Nb2WS5Se (Cm, monoclinic), 2D sheet, 2L | r²SCAN+D3(BJ) | density of states within about 0.2 eV of the Fermi energy 0.615 states/eV per atom
HgI2, Cd on the Hg site (CdHg) in a sheet, on 1 of 8 sublattice sites | r2SCAN | E_vac − E_CBM 4.35 eV
InGa2AsSb2 (Imm2, orthorhombic), (010) facet, 12.9-Å-thick slab | r2SCAN | ionization energy 4.87 eV
SrRhPF (P4/nmm, tetragonal) | HSE06 | density of states within about 0.4 eV of the Fermi energy 0.363 states/eV per atom
LaY4Se5 (R-3m, rhombohedral), (11-20) facet, 4.0-Å-thick slab | HSE06 | computed energy band gap 0.00 eV
Pt8In2P (Cmmm) | optB88-vdW | density of states within about 0.4 eV of the Fermi energy 0.463 states/eV per atom
Au7Ag2In2 (C2/m, monoclinic) | r2SCAN | unit-cell parameter a 9.188 Å | lattice parameter b 9.813 Å | unit-cell edge length c 5.344 Å | ρ 14.29 g/cm3 | average nearest-neighbor distance 2.771 Å | ∠(a, c) of the conventional cell 118.4 deg
ScZr4N (P-1, triclinic) | HSE06 | density of states within about 0.4 eV of the Fermi energy 0.644 states/eV per atom
TiTa2Ru6Al3 (P-3m1, trigonal), neutral missing Ta atom (VTa), 36 atoms per supercell | HSE06 | density of states within about 0.4 eV of the Fermi energy 0.449 states/eV per atom
SrRu2P2 (I4/mmm, tetragonal), Pd on the Ru site (PdRu), on 1 of 10 sublattice sites | PBEsol | density of states within about 0.4 eV of the Fermi energy 0.350 states/eV per atom
Ti5Si3N (P6_3/mcm, hexagonal), neutral missing Ti atom (VTi) (17-fold site), 36-atom supercell, referenced to the pure elements | r²SCAN+D3(BJ)-ATM | E_f 4.64 eV
Si2C (I4_1/amd, tetragonal), (110) facet, 5.7-Å-thick slab | HSE03 | density of states within about 0.2 eV of the Fermi energy 0.307 states/eV per atom